Calculated properties

| crystal | method | remark | point-defect segregation energy from bulk CoSi2 (negative if exothermic) [eV] |
|---|---|---|---|
| diffusion of the interstitial B along the Σ11 (113)[1-10] symmetric tilt grain boundary in fluorite CoSi2 | DFT-r2SCAN | not checked against measurements; the defect's lowest form includes an antisite, and might come apart; some host atoms leave their sites in the lowest form | 0.05 |